Calculations on the gas-phase dissociative electron attachment e⁻ + SnMe3(CH2Ph) → SnMe2(CH2Ph)⁻ + CH3 with PBE0-D3(BJ)//ωB97X-D3(BJ) (remark: not checked against measurements) yield a 0 K thermochemical threshold energy of 1.07 eV.

With ωB97M-V//ωB97X-D3(BJ), we obtain for the gas-phase dissociative electron attachment e⁻ + GeMeF3 → GeF3⁻ + CH3 (remark: not checked against measurements) a 0 K thermochemical threshold energy of -0.16 eV.

Calculations on the gas-phase dissociative ionization e⁻ + Si(NMe2)2(OEt) → Si(NMe2)(OEt)⁺ + NMe2 + 2 e⁻ with r²SCAN-D4//ωB97X-D3(BJ) (remark: not checked against measurements) yield a 0 K thermochemical threshold energy of 9.58 eV.

Calculations on the gas-phase ion-pair formation e⁻ + Sn(allyl) → Sn⁺ + allyl⁻ + e⁻ with CCSD(T)//ωB97X-D3(BJ) (remark: not checked against measurements) yield a 0 K thermochemical threshold energy of 8.70 eV.

Calculations on the gas-phase ion-pair formation e⁻ + Si2H5(NiPr2) → SiH3SiH2N(CH(CH3)2)CHCH3⁺ + CH3⁻ + e⁻ (parent molecule: (diisopropylamino)disilane) with r²SCAN-D4//ωB97X-D3(BJ) (remark: not checked against measurements) yield a 0 K thermochemical threshold energy of 8.35 eV.

Calculations on the gas-phase EI fragmentation pathway IrH(CO) + e⁻ → [IrH]⁺ + CO + 2e⁻ with PBE0-D3(BJ)//ωB97X-D3(BJ) (remark: not checked against measurements; includes a large, rough spin-orbit shift) yield a 0 K thermochemical threshold energy of 11.36 eV.

With ωB97M-V//ωB97X-D3(BJ), we obtain for the gas-phase dissociative ionization e⁻ + MoCl3(NEtMe) → MoCl3⁺ + NEtMe + 2 e⁻ (remark: not checked against measurements) a 0 K thermochemical threshold energy of 11.91 eV.

Calculations on electron-impact ion-pair formation from gas-phase PF4 giving PF3⁺ and F⁻ with r²SCAN-D4//ωB97X-D3(BJ) (remark: not checked against measurements) yield a 0 K thermochemical threshold energy of 10.45 eV.

With ωB97M-V//ωB97X-D3(BJ), we obtain for the gas-phase ion-pair formation e⁻ + AlCl(NMe3) → Al(NMe3)⁺ + Cl⁻ + e⁻ (remark: not checked against measurements) a 0 K thermochemical threshold energy of 6.14 eV.

Calculations on the gas-phase dissociative ionization e⁻ + Ta(NtBu)H2 → TaH2⁺ + NtBu + 2 e⁻ with B2GP-PLYP-D3(BJ)//ωB97X-D3(BJ) (remark: not checked against measurements) yield a 0 K thermochemical threshold energy of 14.06 eV.

Calculations on the gas-phase dissociative ionization e⁻ + SnCl3(NHtBu) → SnCl2(NHtBu) + Cl⁺ + 2 e⁻ with PBE0-D3(BJ)//ωB97X-D3(BJ) (remark: not checked against measurements) yield a 0 K thermochemical threshold energy of 16.45 eV.

Calculations on the gas-phase reaction e + HNSi → NH + Si⁺ + 2e (parent molecule: iminosilylene) with ωB97M-V//ωB97X-D3(BJ) (remark: not checked against measurements) yield a 0 K thermochemical threshold energy of 14.50 eV.